compound, space group, system, functional, result, experimental value
trigonal Hf2Se4Te2Zr, P3m1, lattice fixed to that of ZrPt2Se4Te2, r2SCAN+rVV10+SOC, electronic density of states near the Fermi level (within about 0.2 eV) 0.192 states/eV per atom, -
orthorhombic niobium tungsten molybdenum selenide NbWMo2Se8, Pmm2, -, rVV10, lowest zone-centre optic mode frequency (negative when imaginary) 22.12 1/cm, -
hexagonal SiC (silicon carbide), P-6m2, -0.5% [11-20] uniaxial strain, ωB97X, calculated energy band gap 7.19 eV, "unstrained SiC (6H, P63mc): band gap 3.0 eV (300 K)"
Se, P3121, -, HSE06+D3(BJ), calculated energy band gap 1.15 eV, "band gap 1.74 eV (hexagonal, 300 K, direct)"